Simulation summary

We ran r²SCAN ΔSCF on an In atom (neighbours O at 2.05, 2.06, 2.07 and 2.11 Å; nearest metal Ga at 2.89 Å; 2.97 Å from the defect) at an O vacancy (charge +2; the missing O was bonded to 2 In and 2 Zn; nearest metals Zn at 1.9 Å, Zn at 2.3 Å, In at 2.3 Å, In at 3.0 Å and Zn at 3.3 Å) in reduced-density amorphous InGaZnO4 (ρ = 4.75 g cm⁻³) (remark: not checked against measurements; a learned potential made the glass; the structure isn't a minimum in HSE06; includes a lasting rearrangement of the glass; without the cell's charged background, about 0.2 eV higher per unit of positive charge) and found that its core-level In 3d binding-energy shift (relative to its element's mean in the defect-free film) is 0.04 eV.